Calculated properties

cubic Y2O3 in Ia-3, Si on Y's site next to a vacancy of Y, charge -2, C1 symmetry, local vibrational mode: the 3rd highest of 4, mainly a stretch of O-Si by RPBE at r²SCAN's lattice (remark: its lab check passed, but had no case like this) -> harmonic vibrational wavenumber 740 cm^-1
amorphous In-Ga-Zn-O (In:Ga:Zn = 3:1:2), O atom (bonded to 1 In and 2 Ga; 2.74 Å from the defect) at an O vacancy holding two H (charge +2; as one H on metal and a hydroxyl; the missing O was bonded to 2 In and 1 Ga; nearest metals Ga at 1.8 Å, In at 2.2 Å, In at 2.4 Å, Ga at 3.4 Å and Zn at 3.5 Å) by r2SCAN (remark: not checked against measurements; a learned potential made the glass; without the cell's charged background, about 0.2 eV higher per unit of positive charge; with the core hole its sign may differ) -> ΔEB(O 1s, initial state) with respect to the pristine-film O average 0.64 eV, initial-state O 1s core-level binding energy shift relative to the same atom in the defect-free structure 0.20 eV
single Ta atom on freestanding monolayer h-BN with a divacancy by RPBE on r²SCAN+rVV10 geometries (remark: the same calculation in r2SCAN+rVV10 missed its lab check) -> Eb at the lowest-energy site, relative to the free atom (positive = bound) 9.30 eV, ETS − E_free atom for penetration through the sheet -8.28 eV, energy at the most stable site relative to an adatom on the pristine sheet -9.20 eV, energy relative to an adatom on the pristine sheet at the transition state for passing through -8.18 eV
monoclinic hafnium dioxide in No. 14, Si–N defect pair (Si_Hf–N_i), charge +1, C1 symmetry, local vibrational mode: the 4th highest of 4, mainly a stretch of O-Si by r2SCAN -> squared amplitude of the normalised mass-weighted eigenvector on one O atom at a distance of 1.65 Å from the defect Si 0.51, mode kinetic energy fraction on the defect Si 0.28, squared amplitude of the normalised mass-weighted eigenvector on one O atom at a distance of 1.62 Å from the defect Si 0.02, squared amplitude of the normalised mass-weighted eigenvector on one O atom at a distance of 1.64 Å from the defect Si 0.02
gas-phase ion-pair process e⁻ + HNO3 → NO2⁺ + OH⁻ + e⁻, parent molecule: nitric acid by B2GP-PLYP-D3(BJ)//ωB97X-D3(BJ) (remark: not checked against measurements) -> thermochemical threshold at 0 K 9.69 eV
pair of neutral He and Mn atoms in vacuum, b = 0 trajectory on the lowest electronic state found, as a function of relative translational energy by scalar-relativistic Hartree-Fock (remark: not checked against measurements) -> distance of closest approach at 1000 eV 0.2182 Å, distance of closest approach at 3000 eV 0.1157 Å
the reaction CH2CH* + O* → C2H2* + OH* on Cu(111) by harmonic transition-state theory on optB88-vdW//rev-vdW-DF2 (remark: the same calculation in rev-vdW-DF2 missed its lab check on barriers) -> base-10 logarithm of the per-site forward rate constant in s⁻¹ at 200 °C and unit coverages 4.4, base-10 logarithm of the per-site forward rate constant in s⁻¹ at 300 °C and unit coverages 5.9, base-10 logarithm of the per-site forward rate constant in s⁻¹ at 400 °C and unit coverages 6.9, log10 of the reverse rate coefficient in s⁻¹ per surface site at 300 °C, for unit coverages of the reacting species 1.9
amorphous SiO2 with 4.1 OH/nm², reaction O-H* + RuO4 → O-RuO3(OH)* at a full inhibitor layer of benzotriazole (bound by benzotriazole + OH* → C6H4N3* + H2O; 2.1 per nm²), supercell area of 1.45 nm² by rev-vdW-DF2//r²SCAN+rVV10 (remark: not checked against measurements; one patch of a glass that a learned potential made; the slab has a lower form) -> ETS relative to the separated reactants 0.98 eV, ΔE‡ (from the adsorbed state) 1.49 eV, transition-state energy difference between the inhibited and uninhibited surfaces (inhibited − uninhibited, each at its best site) 0.27 eV, ΔE, separated reactants → adsorbed products 0.80 eV
diamond-cubic Ge in Fd-3m, vacancy of Ge, net spin 2 μB at charge -2 and 1 μB at charge -3 by r2SCAN (remark: the spin is unsure; one charge would lose its carrier to a band; depends on the cell's size; such values missed their lab check) -> full width at half maximum of the emission band at 0 K for hole capture at charge -3 0.04 eV
clean platinum (111) surface, HfCl4 adsorbed on a full inhibitor layer of trimethoxy(propyl)silane (bound by Si(nPr)(OMe)3 → SiC6H15O3* + ½ H2; 1.8 per nm²), supercell area 1.67 nm², p_gas = 10 Pa by transition-state theory on rev-vdW-DF2//r²SCAN+rVV10 (remark: not checked against measurements; with estimated vibrations) -> log10(equilibrium coverage) of the molecularly adsorbed species at 250 °C, as a fraction of sites and with reactions neglected -2.2
graphite (0001), one impact of a neutral 14 eV Ar atom, target at 0 K, bombarded at 45° to the normal, line of incidence 1.42 and 0.43 Å from two C atoms in the top surface plane by r²SCAN molecular dynamics (remark: one trajectory, not a mean) -> peak depth of the impinging Ar relative to the slab's highest atom (negative on the vacuum side) -1.63 Å, minimum over time of the distance from the projectile to the nearest C atom 2.04 Å, maximum C recoil energy in the slab 1.31 eV
the gas-phase reaction Ni(hfac)2 → Ni(hfac) + hfac, hfac: hexafluoroacetylacetonato by ωB97M-V//PBE0-D3(BJ) (remark: not checked against measurements; a ground state's spin is unsure) -> reaction enthalpy for bond cleavage at 298 K 374.0 kJ mol⁻¹, Gibbs free energy of reaction at 298 K and 1 bar 312 kJ mol⁻¹, Gibbs free energy of reaction at 500 K and 1 bar 268 kJ mol⁻¹, Gibbs free energy of reaction at 700 K and 1 bar 223 kJ mol⁻¹
[Co(H2O)6]3+ + C2H8N2 = [Co(C2H8N2)(H2O)4]3+ + 2 H2O (aqueous), ligand, in any protonation state: ethylenediamine by r²SCAN-D4/SMD//B3LYP-D4 with 12 explicit outer waters (remark: the same calculation in ωB97M-V/SMD missed its lab check; the method's mean absolute error on like measurements is 1.9 log units; a structure keeps a stray imaginary mode) -> binding constant expressed as log10 K at 25 °C 21.8
δ-AuSn, single-crystalline, specularity parameter p = 0, average over crystal orientations by RPBE + a Boltzmann size-effect model (remark: not checked against measurements; its bulk resistivity comes from a calculation that missed its lab check) -> resistivity of a 5 nm wide square wire at 295 K 36.2 μΩ-cm, resistivity of a 10 nm wide square wire at 295 K 24.5 μΩ-cm, resistivity of a 20 nm wide square wire at 295 K 18.7 μΩ-cm, resistivity of a 50 nm wide square wire at 295 K 15.4 μΩ-cm
amorphous In-Ga-Zn-O (In:Ga:Zn = 5:1:6), In atom (bonded to 5 O; 3.85 Å from the defect) at interstitial H (charge -1; as a hydroxyl; nearest metals Zn at 2.1 Å, In at 2.4 Å, Zn at 2.5 Å, Zn at 2.6 Å and Zn at 2.9 Å) by r2SCAN (remark: not checked against measurements; a learned potential made the glass; the structure isn't a minimum in HSE06; it may ionize in a larger cell; metals trap two of the electrons, and in HSE06 such forms are almost never as stable as charge +1; includes a lasting rearrangement of the glass; without the cell's charged background, about 0.2 eV higher per unit of positive charge; with the core hole its sign may differ) -> ΔEB(In 1s, initial state) with respect to the pristine-film In average 0.06 eV, initial-state In 1s core-level binding energy shift relative to the same atom in the defect-free structure 0.22 eV
Σ3 (11-1)/(-1-15)[1-10] asymmetric tilt grain boundary in CsCl-type IrAl by r2SCAN -> largest interstitial site radius, taken to the nearest atomic centre rather than the atom's surface 2.14 Å
gas-phase reaction Te(OMe)2 + H2O → Te(OH)(OMe) + MeOH by ωB97M-V//PBE0-D3(BJ) (remark: not checked against measurements) -> enthalpy of reaction at 298 K 8.1 kJ mol⁻¹, Gibbs free energy of reaction at 298 K and 1 bar 2 kJ mol⁻¹, Gibbs free energy of reaction at 500 K and 1 bar -3 kJ mol⁻¹, Gibbs free energy of reaction at 700 K and 1 bar -7 kJ mol⁻¹
the gas-phase dissociative ionization e⁻ + MoO2Cl(OEt) → MoO2(OEt) + Cl⁺ + 2 e⁻ by B2GP-PLYP-D3(BJ)//ωB97X-D3(BJ) (remark: not checked against measurements) -> thermochemical threshold at 0 K 17.33 eV
wurtzite AlN with 8.33% La on the cation sublattice, (0001)-oriented film at 0% biaxial strain, single Al44La4N48 special quasirandom structure by r²SCAN+rVV10 (remark: not checked against measurements) -> vL along c at constant D 9.78 km s⁻¹
cubic LaPd3S4 in No. 223, cell and coordinates from the r²SCAN meta-GGA by r²SCAN with spin–orbit coupling + Boltzmann transport with a constant relaxation time (remark: the same calculation in r2SCAN missed its lab check on Hall coefficients for a constant mean free path; the mean Hall coefficient's sign depends on the scattering that is assumed) -> weak-field ordinary Hall coefficient at 295 K -5.14 ×10⁻¹⁰ m³/C
adsorbate-free Ir(111), C atom (bonded to 3 H and N; one of 2 alike) of intact adsorbed HNMe2, adsorbed at an areal density of 0.98/nm² by PBEsol ΔSCF on r²SCAN+rVV10 geometries (remark: its lab check passed, but had no case like this) -> C 1s core-level binding energy relative to EF (calibrated against one experimental peak) 285.29 eV
first intermediate in the aqueous cleavage of the Si-O bond of Si(OH)F2-OH by F⁻, 3 further explicit waters, etchant at 1 mol/L, associative path; at this point: adduct by ωB97M-V/SMD//B3LYP-D4 -> Wiberg bond order between the central Si and the leaving O 0.69, IAO charge on the central Si atom 2.00 e, IAO charge on the leaving O -0.89 e
AlCpCl adsorbed on Al/Rh-terminated RhAl(110) by r²SCAN+rVV10//rev-vdW-DF2 (remark: the same calculation in rev-vdW-DF2 missed its lab check; some starts fell apart, so it may be short-lived) -> ΔE_form (ref. Al(s), CH4(g), HCl(g), H2(g)) 2.54 eV
amorphous Al2O3 with 7.2 OH groups/nm², N atom (bonded to 2 C, and to Al of the surface) of intact adsorbed pyridine, adsorbed at an areal density of 0.90/nm² by r²SCAN ΔSCF on r²SCAN+rVV10 geometries (remark: not checked against measurements; one small patch, and a learned potential made the glass; the surface is metastable, as it has a lower form) -> core-level N 1s binding-energy shift (relative to N bonded to 2 C in gaseous pyridine) 0.96 eV, initial-state part of the N 1s shift (relative to N bonded to 2 C in gaseous pyridine) 2.01 eV, final-state (screening) part of the N 1s shift (relative to N bonded to 2 C in gaseous pyridine) -1.05 eV
pair of neutral Ti and Cs atoms in vacuum, lowest-lying state found, measured from the free-atom dissociation limit by scalar-relativistic PBE0 (remark: not checked against measurements) -> E_int at R = 0.3 Å 7710.9 eV, E_int at R = 0.35 Å 5214.9 eV, E_int at R = 0.4 Å 3676.7 eV, E_int at R = 0.45 Å 2679.5 eV, E_int at R = 0.5 Å 1969.1 eV, E_int at R = 0.6 Å 1084.6 eV
pair of neutral Ne and Y atoms in vacuum, lowest-lying state found, measured from the free-atom dissociation limit by scalar-relativistic ωB97M-V (remark: not checked against measurements) -> E_int at R = 1.8 Å 2.698 eV, E_int at R = 2 Å 1.270 eV, E_int at R = 2.2 Å 0.673 eV, E_int at R = 2.4 Å 0.378 eV, E_int at R = 2.6 Å 0.234 eV, E_int at R = 2.8 Å 0.150 eV
(Al_Ga + F) near the a-SiO2/a-InGaZnO4 interface (model 2), z = 6.4 Å into amorphous InGaZnO4, with z = 0 at interface 1 by HSE06 (remark: one site in one model; its depth differs with its charge) -> integrated spin density in charge state +3 0.00 μ_B
gas-phase reaction Hf(NMe2)4(NMe3) → Hf(NMe2)4 + NMe3 by PBE0-D3(BJ) -> Hf-N internuclear distance to the outgoing ligand in the undissociated reactant 2.636 Å, Σ(Wiberg-Mayer bond orders) to the leaving ligand 0.19, relaxed force constant of the cleaved bond, before cleavage 33 N/m, net charge on the dissociating ligand in the undissociated reactant from Bader analysis 0.03 e, vertical electronic dissociation energy (unrelaxed fragments) 87 kJ mol⁻¹
the gas-phase dissociative ionization e⁻ + CH2SiMe3 → SiMe3 + CH2⁺ + 2 e⁻, parent molecule: trimethylsilylmethyl radical by ωB97M-V//ωB97X-D3(BJ) (remark: not checked against measurements) -> thermochemical threshold at 0 K 14.71 eV
Rh deposition on a Rh(111) substrate by thermal ALD with sequential CpRh(η2-C2H4)2 and H2 exposures, doses: 10 Pa for 2 s then 100 Pa for 10 s, with 5 s purges by a mean-field microkinetic model on optB88-vdW//rev-vdW-DF2 (worse than guessing on published processes) (remark: this model missed its lab check; the model has no sink for the precursor's carbon, so any that stays limits growth; self-limited growth, with solid C favoured) -> net Rh atom uptake per ALD cycle at 200 °C 0.17 atoms/nm², net Rh atom uptake per ALD cycle at 300 °C 2.1 atoms/nm²
a shorted capacitor of polar (Pca21) ZrO2 (001) between Zr-ended ZrN(111) electrodes, 8 cation planes thick, rock-salt ZrN strained to fit the film, abrupt single-domain model, polarization counted from cubic fluorite by spin-polarized r²SCAN+rVV10 on geometries relaxed without spin (remark: the same calculation in r2SCAN+rVV10 missed its lab check; the electrode is strained by up to 6.2%; a band edge is near the Fermi level in r2SCAN+rVV10, so carriers may spill into the film; includes any change in the interface's bonding) -> n-type SBH difference between polarization states (away from minus toward the electrode) 0.37 eV
HfCp2Cl2 adsorbed on bare θ-TaN(0001), ending in Ta, coverage 1.12 per nm², reacted: split into HfC10H10Cl (on Ta) and Cl (on Ta), 1 Hf-Cl bond opened by rev-vdW-DF2 (remark: the same calculation in r2SCAN+rVV10 missed its lab check; the surface is metastable, as it has a lower form; other products may be lower) -> reactive adsorption energy E_ads vs. gas-phase adsorbate (more negative = stronger binding) -4.23 eV